Computed values

NpPd₃ [Pm3̄m] was studied in r2SCAN, where its nearest neighbours (Np–Pd) equals 2.92 Å. Within RPA+ on HSE06's orbitals, Si hopping between interstitial positions in ZnS (zinc-blende, q=0) (remark: At the highest saddle the closed shell isn't the lowest electronic state; this method missed its lab check) is found to have a migration barrier (in all three dimensions) of 0.77 eV. An As-site vacancy (V_As) in CdAsP [I2₁2₁2₁] was studied in r²SCAN with HSE06 band edges, where its transition level above valence band (+1/0) equals 1.13 eV and its transition level below conduction band (+1/0) equals 0.02 eV. Within r²SCAN+rVV10, Ti₂Se₂S [R3̄m] is found to have a volume of 19 Å³/atom. Within r²SCAN with HSE06 band edges, C incorporated on the O sublattice (C_O) in baddeleyite-type TiO₂ (Wyck. 4e, frac. coords 0.05 0.74 0.54, defect's lowest-energy growth limit) is found to have a formation energy with Fermi level at valence band top (charge +4) of -4.83 eV, a formation energy with Fermi level at valence band top (charge +3) of -2.46 eV, a formation energy with Fermi level at valence band top (charge +1) of 2.50 eV, a formation energy with Fermi level at valence band top (charge 0) of 4.87 eV, a formation energy with Fermi level at valence band top (charge -1) of 7.57 eV and a formation energy with Fermi level at valence band top (charge -2) of 9.72 eV. Within PBE0, a Sn–Zr defect pair (Sn_Hf–Zr_Hf) in monoclinic HfO₂ [P2₁/c] is found to have a binding energy (positive if they attract) (Sn_Hf(0) + Zr_Hf(0) → Sn_Hf–Zr_Hf(0)) of 0.00 eV and a binding energy (positive if they attract) (Sn_Hf(-2) + Zr_Hf(0) → Sn_Hf–Zr_Hf(-2)) of 0.06 eV. Within r2SCAN, a random alloy of ZrTaSi [I4/mcm] is found to have a volume of 18 Å³/atom. The Te self-interstitial (Teᵢ) in Ta₆O₁₃(TeO₃)₂ [P6₃/m] was studied in HSE06 (remark: further charges may be stable), where its transition level above valence band (-1/-2) equals 3.08 eV and its transition level below conduction band (-1/-2) equals 1.25 eV.